Task: estimate the HSEsol result for HgAsAlSeTe₃ (#1).
Answer: volume 30.6 Å³/atom

Task: estimate the DFT (PBEsol) result for the Sc-Ti compound ScTi₇ (#187).
Answer: volume 17.3 Å³/atom

Q: What does r2SCAN meta-GGA give for the calcium silver copper silicide CaAgCuSi₂ (#22)?
A: The volume is 17.6 Å³/atom.

Task: estimate the r2SCAN+SOC result for the V-Pb compound V₂Pb (#139).
Answer: volume 16.5 Å³/atom

Task: estimate the WC result for ordered Mg₀.₂₅Cd₀.₇₅Se₀.₂₅S₀.₇₅ (#160).
Answer: volume 25.3 Å³/atom

Q: What does DFT (PBEsol) give for the sodium phosphide NaP₃ (#166)?
A: The volume is 30.4 Å³/atom.

Task: estimate the DFT (PBEsol) result for Sn₂Ge₄SeTe₅ (#156).
Answer: volume 27.0 Å³/atom

Task: estimate the MACE-MPA-0+D3(BJ) (machine-learned potential) result for P₂SSe₂ (#166).
Answer: volume 19.8 Å³/atom

Q: What does CHGNet 0.3.0 (machine-learned potential) give for the nickel gallium fluoride NiGaF₆ (#148)?
A: The volume is 12.4 Å³/atom.

Q: What does rVV10 give for α-O (#12) (at 3 GPa)?
A: The volume is 13.3 Å³/atom.

Task: estimate the r2SCAN+D3(BJ) result for the molybdenum tungsten selenide Mo₂WSe₆ (#8) (at 1 GPa).
Answer: volume 20.0 Å³/atom

Task: estimate the PET-OMat-S (machine-learned potential) result for the manganese beryllium zinc oxide MnBeZn₂O₄ (#121) (-1.6% uniaxial strain along [110]).
Answer: volume 11.0 Å³/atom

Task: estimate the HSE06+D3(BJ) result for the tantalum tungsten molybdenum sulfide TaWMo₂S₈ (#156) (+0.5% biaxial strain in the (0001) plane).
Answer: volume 17.2 Å³/atom

Q: What does PET-OMat-S (machine-learned potential) give for the Mn-Pd-In compound MnPd₂In (#225) (at 2.5 GPa)?
A: The volume is 16.2 Å³/atom.

Task: estimate the rVV10 result for CoFI (#11).
Answer: volume 20.6 Å³/atom

Task: estimate the DFT (PBEsol) result for the Ca-Ni-Pt-Ga compound Ca₂NiPtGa (#44) (at 4.5 GPa).
Answer: volume 18.7 Å³/atom